Simulation summary

Q: What does DFT-r2SCAN give for the 24 Ga atoms in amorphous Ga-Zn oxide (Ga:Zn = 1:2) (defect-free, quenched sample 7) (remark: such values missed their lab check; a learned potential made the glass)?
A: The mean size of the quadrupole coupling C_Q of ⁷¹Ga (over all) is 14.5 MHz and the mean size of the quadrupole coupling C_Q of ⁷¹Ga (over the 23 bonded to 4 O) is 14.1 MHz.

Q: What does DFT-r2SCAN give for the 60 Ga atoms in amorphous indium-gallium oxide (1:5 In:Ga) (defect-free, quenched sample 4) (remark: such values missed their lab check; a learned potential made the glass)?
A: The mean size of the quadrupole coupling C_Q of ⁷¹Ga (over all) is 18.6 MHz, the mean size of the quadrupole coupling C_Q of ⁷¹Ga (over the 36 bonded to 4 O) is 19.0 MHz and the mean size of the quadrupole coupling C_Q of ⁷¹Ga (over the 23 bonded to 5 O) is 18.4 MHz.